Calculated properties

compound, space group, case, method, remark, surface energy σ [J/m²], experiment
TiCrC2, R-3m, "(11-20) surface, 7.3 Å film", SevenNet-l3i5 (machine-learned potential), -, 2.61, -
Zr2CoP, P21/m, "(010) surface, 3.6 Å film", PBE, -, 1.93, -
hcp Cu, P63/mmc, "(0001) surface, 4.1 Å film", EAM (force field), -, 1.17, Cu (Fm-3m): mean surface energy = 1.65 J/m² (solid-vapor)
Ni1 S1 Se1 (001) surface, "P2_1/c, #14", t_film = 8.6 Å, PBEsol, -, 0.37, -
Ba1 Ca5 (010) surface, "C2/m, #12", t_film = 12.0 Å, SevenNet-l3i5 (machine-learned potential), -, 0.29, -
hexagonal GaN (10-10) surface, -, t_film = 11.0 Å, PBE, doubtful: it includes the strain energy of another functional's geometry, 1.78, -
rock salt SrSe (110) surface, -, t_film = 13.2 Å, r²SCAN, -, 0.81, -
tetragonal BaFe2As2, I4/mmm, "(100) surface, 11.7 Å film", SevenNet-l3i5 (machine-learned potential), -, 0.76, -
Li4Ag2PbBi, R3m, "(11-20) surface, 4.7 Å film", r²SCAN+SOC, doubtful: it includes the strain energy of another functional's geometry, 0.53, -
Pd2Au, Cmcm, "(001) surface, 5.9 Å film", MACE-MPA-0 (machine-learned potential), -, 1.35, -
ordered Mg0.25Cd0.75S (010) surface, "P2_1/m, #11", t_film = 9.5 Å, PBEsol, -, 0.81, -
half-Heusler YNiBi, F-43m, "(110) surface, 6.8 Å film", r²SCAN, -, 1.22, -
Ca2 N1 (11-20) surface, "R-3m, #166", t_film = 7.2 Å, r²SCAN, doubtful: it includes the strain energy of another functional's geometry, 0.90, -
S4 Sn1 Ti1 (110) surface, "Imma, #74", t_film = 7.5 Å, r²SCAN, doubtful: it includes the strain energy of another functional's geometry, 0.37, -
Ge1 Ni1 Pt1 Si1 (010) surface, "P2_1/m, #11", t_film = 3.5 Å, PBE, doubtful: it includes the strain energy of another functional's geometry, 1.16, -
Li2TaNbO6, R-3, "(11-20) surface, 10.4 Å film", MACE-MPA-0 (machine-learned potential), "doubtful: the cells may differ in a second way, such as a distortion that only some of them made, so their differences needn't come from the stated change", 0.87, -